Computed values

An ordered monolayer of the sulfonic acid C4H10O3S (R-SO3H → RSO3* + ½ H2, R = butyl) on pristine Ta(110) (3.72 × 10¹⁴ molecules/cm², 2 per cell) was studied in rev-vdW-DF2 (remark: this kind of calculation missed its lab check; such changes were mostly too negative), where its ΔΦ equals -3.12 eV. An ordered monolayer of the thiol C11H22S (R-SH → RS* + ½ H2, R = undec-10-enyl) on bare Rh(111) (4.02 molecules per nm², 1 per cell) was studied in r2SCAN+rVV10 on rev-vdW-DF2 geometries (remark: this kind of calculation missed its lab check; such changes were mostly too negative), where its ΔΦ equals -1.26 eV. An ordered monolayer of the silanetriol C12H28O3Si (O-H* + R-Si(OH)3 → O-Si(OH)2R* + H2O, R = dodecyl) on Si(111), with one OH on each top Si atom (3.13 × 10¹⁴ molecules/cm², 2 per cell) was studied in optB88-vdW on rev-vdW-DF2 geometries (remark: this kind of calculation missed its lab check; such changes were mostly too negative; the silanes aren't cross-linked), where its WF shift vs. uncoated substrate (flat-band vacuum-level step) equals 0.41 eV. An ordered monolayer of the phosphonic acid C6H6F9O3P (R-PO(OH)2 → RPO3H* + ½ H2, R = 1H,1H,2H,2H-perfluorohexyl) on bare Pt(111) (3 molecules per nm², 1 per cell) was studied in optB88-vdW on rev-vdW-DF2 geometries (remark: this kind of calculation missed its lab check; such changes were mostly too negative; noisy by about 0.05 eV), where its ΔΦ equals -0.11 eV. An ordered monolayer of the thiol C18H38S (R-SH → RS* + H*, R = octadecyl, H* on a surface anion) on bare tetragonal SrTiO3(001), SrO-ended (4.95 molecules per nm², 3 per cell) was studied in optB88-vdW on rev-vdW-DF2 geometries (remark: this kind of calculation missed its lab check; such changes were mostly too negative; protons moved, so the layer isn't quite the equation's product), where its WF shift vs. uncoated substrate (flat-band vacuum-level step) equals 1.93 eV. Within rev-vdW-DF2, an ordered monolayer of the carboxylic acid C7H6O2 (R-COOH → RCOO* + H*, R = phenyl, H* on a surface anion) on bare wurtzite ZnO(10-10) (2.98 molecules per nm², 1 per cell) (remark: this kind of calculation missed its lab check; such changes were mostly too negative) is found to have a WF shift vs. uncoated substrate (flat-band vacuum-level step) of -0.89 eV. An ordered monolayer of the silanetriol C6H8O3Si (O-H* + R-Si(OH)3 → O-Si(OH)2R* + H2O, R = phenyl) on hydroxylated rutile SnO2(110), with 4.7 terminal OH and 4.7 bridging OH per nm² (3.11 × 10¹⁴ molecules/cm², 2 per cell) was studied in BEEF-vdW on rev-vdW-DF2 geometries (remark: this kind of calculation missed its lab check; sensitive to the slab's thickness; such changes were mostly too negative; the silanes aren't cross-linked; includes a rearrangement of the surface), where its WF shift vs. uncoated substrate (flat-band vacuum-level step) equals 0.33 eV. An ordered monolayer of the carboxylic acid C11H5F17O2 (R-COOH → RCOO* + ½ H2, R = 1H,1H,2H,2H-perfluorodecyl) on pristine W(110) (3.54 × 10¹⁴ molecules/cm², 1 per cell) was studied in BEEF-vdW on rev-vdW-DF2 geometries (remark: this kind of calculation missed its lab check; such changes were mostly too negative; a carboxylate has bent over, and binds through its carbon too), where its ΔΦ equals 0.71 eV. An ordered monolayer of the thiol C6H6S (R-SH → RS* + H*, R = phenyl, H* on a surface anion) on pristine (101̄0) face of GaN (4.06 × 10¹⁴ molecules/cm², 2 per cell) was studied in BEEF-vdW on rev-vdW-DF2 geometries (remark: this kind of calculation missed its lab check; such changes were mostly too negative), where its WF shift vs. uncoated substrate (flat-band vacuum-level step) equals -0.57 eV. An ordered monolayer of the carboxylic acid C12H25NO2 (R-COOH → RCOO* + H*, R = 11-aminoundecyl, H* on a surface anion) on bare α-Al2O3(0001) (3.41 molecules per nm², 2 per cell) was studied in rev-vdW-DF2 (remark: this kind of calculation missed its lab check; such changes were mostly too negative), where its WF shift vs. uncoated substrate (flat-band vacuum-level step) equals -1.40 eV. An ordered monolayer of the phosphonic acid C10H6F17O3P (R-PO(OH)2 → RPO3H* + ½ H2, R = 1H,1H,2H,2H-perfluorodecyl) on bare Al(111) (2.9 molecules per nm², 1 per cell) was studied in BEEF-vdW on rev-vdW-DF2 geometries (remark: this kind of calculation missed its lab check; such changes were mostly too negative; a thicker slab binds a little more weakly), where its ΔΦ equals -0.01 eV. An ordered monolayer of the alcohol C12H26O (R-OH → RO* + ½ H2, R = dodecyl) on bare Ag(111) (5.56 molecules per nm², 2 per cell) was studied in BEEF-vdW on rev-vdW-DF2 geometries (remark: this kind of calculation missed its lab check; such changes were mostly too negative), where its ΔΦ equals -0.52 eV.